Simulation summary

Crystal; Space group; Functional; Remark; net magnetization [Bohr magnetons per atom]
KCe₂FeO₆; R3̄, #148; HSE06; doubtful: the run may have ended in a false, metastable or unconverged electronic or spin state; 0.1